- diamond cubic Si [#227], C_Si-F_i associate, charge -1, Cs but nearly C2v symmetry, local vibrational mode: the 2nd highest of 3: HSE06 at r2SCAN's lattice harmonic frequency calculated in the 64-atom host supercell with one k-point 651 cm-1
- amorphous SiO2 with 4.1 OH per nm², band of the Hf-Cl stretch of Cl bonded to Hf (one mode per cell) at the reacting site before the step O-H* + (O)2HfCl2* → (O)3HfCl* + HCl (earlier: HfCl4 binds at O-H and loses Cl as HCl, then the grafted group loses Cl as HCl to another O-H), 1.5 nm² cell: DFT (PBEsol) (remark: such values missed their lab check in r2SCAN+rVV10; one small patch, and a learned potential made the glass; less sure, as it couples to atoms that were held) band position (harmonic approximation) 393 cm-1